Computed values

formula	space group	system	experiment	method	remark	effective mass of electrons [m_0]
titanium(IV) oxide(B)	-	uniaxial [100] strain of +0.5%	unstrained TiO2 (anatase, I41/amd): electron mass 1 m_e (approximate)	DFT-PBEsol	-	2.01
C5H11NO2	P21/c, no. 14	6 GPa	-	HSE06+D3(BJ)	doubtful	3.28
C13H6F4O4Se	P212121, no. 19	-	-	HSE06+D3(BJ)	doubtful	6.65
Ga2BaB2O7	Cmcm, no. 63	-	-	DFT-PBEsol	-	0.42
β-Ge3N4	P63/m	+3.6% shear strain between [1-100] and [11-20]	-	PBEsol+D3(BJ)	-	0.27
Zn3Hg2MgTe6	Pmm2, no. 25	2 GPa	-	GLLB-SC	-	0.08
Hf4Se2TeS5	Cm	-	-	SCAN+rVV10	-	0.42
Hg2PdK2Cl8	C2/m, no. 12	-	-	DFT (r2SCAN)	doubtful	1.68
Li12As2BiP	Imm2	-3.6% uniaxial strain along [010], other dimensions held	-	AK13	-	0.36
Ca2SrBaSe8	P422, no. 89	lattice fixed to that of BaSrCa2Te8	-	DFT (r2SCAN)	-	0.45
Ge3S5Se	R3, no. 146	-	-	rMS-RPBEl	-	0.36
SnTi2Ba2O8	C2/m, no. 12	-	-	r2SCAN+rVV10	doubtful	2.65